DFT results

| Crystal | System | Theory | Remark | Result |
|---|---|---|---|---|
| V_O–H pair near the orthorhombic Hf0.5Zr0.5O2(100)/amorphous Al2O3 heterointerface | 0.7 Å into the amorphous Al2O3 from interface 1 | DFT-r2SCAN | one site in one model; a metastable level in HSE06; the passivant doesn't stay bonded at the defect; the same calculation in HSE06 missed its lab check | ε(+2/+1) − E_VBM (orthorhombic Hf0.5Zr0.5O2) 0.61 eV |
| V_O with NH added near the interface of o-Hf0.5Zr0.5O2(100) on a-SiO2 | 0.3 Å into the orthorhombic Hf0.5Zr0.5O2 from interface 1 | TASK | one site in one model; a metastable level in HSE06; the passivant doesn't stay bonded at the defect; a nearby site is lower; a lower state of another sort isn't counted; includes a wider rearrangement of the stack; its depth differs with its charge; the same calculation in HSE06 missed its lab check | ε(+3/+2) − E_VBM (orthorhombic Hf0.5Zr0.5O2) 1.89 eV |